| Formula | Case | Theory | Remark | Electric quadrupole coupling constant C_Q of the O-17 nucleus [MHz] | Quadrupole asymmetry parameter η |
|---|---|---|---|---|---|
| low-density non-crystalline InGaZnO<sub>4</sub> (mass density 5.53 g/cm³) | O atom (bonded to 2 In and 2 Zn; 2.98 Å from the defect) at interstitial H (charge -1; as H on metal; nearest metals Zn at 1.7 Å, Zn at 1.9 Å, Zn at 2.1 Å, Ga at 2.7 Å and Zn at 2.7 Å) | r2SCAN meta-GGA | such values missed their lab check; a learned potential made the glass; usually not the lowest form at this charge | 3.66 | 0.35 |